DFT results

* substitutional Ni on one Si site 2.5 Å below the Si-terminated (112) surface of tetragonal WSi₂: rev-vdW-DF2 (remark: metastable, as a structure with a displaced host atom lies lower) height of Ni above the clean surface's top atoms -2.44 Å, displacement of Ni from the lattice site 0.11 Å, distance from Ni to the nearest Si 2.30 Å, distance from Ni to the nearest W 2.65 Å, Bader charge of Ni -0.34 e, largest displacement of a host atom 0.43 Å
* one nickel atom incorporated on the silicon sublattice in the outermost plane of the silicon-terminated (111) face of CoSi₂, optimized geometry has Ni off its nominal site: rev-vdW-DF2 height of Ni above the clean surface's top atoms -2.14 Å, displacement of Ni from the lattice site 2.14 Å, distance from Ni to the nearest Si 2.42 Å, distance from Ni to the nearest Co 2.55 Å, Bader charge of Ni -0.17 e, largest displacement of a host atom 0.28 Å